Simulation summary

Formula	Symmetry	Case	Method	Remark	Migration barrier for diffusion along [010] (without zero-point energy) [eV]	Migration barrier for diffusion along [010] (with zero-point energy from r2SCAN) [eV]
RhSi	Pnma	N migration by the interstitial mechanism	PBEsol on rescaled r2SCAN geometries	not checked against measurements	0.88	0.84